DFT results

formula  space group  case  functional  calculated band gap [eV]
double perovskite Ca$_{2}$AlNbO$_{6}$  -  -  HSE06  5.18
HfTaW$_{2}$C$_{4}$  P$\bar{1}$, No. 2  -  r2SCAN  0.00
Au5Ag4Ge  P4/mmm  (110) surface, 8.2 Å film  HSE06  0.00
Cs$_{2}$MgCdAs$_{2}$  P$\bar{4}$m2, No. 115  -  HSE06  1.27